Computed values

monoclinic RbB2F7 (space group C2)
functional: HSE06
computed minimum direct energy gap: 10.36 eV

orthorhombic RbPN2 (space group Cmce)
functional: HSE06
computed minimum direct energy gap: 4.62 eV

Na2TlSbS3 (space group P213)
functional: HSE06
computed minimum direct energy gap: 2.49 eV
computed band gap including spin-orbit coupling: 2.06 eV

PSBr (space group P21/c)
functional: HSE06
computed minimum direct energy gap: 3.31 eV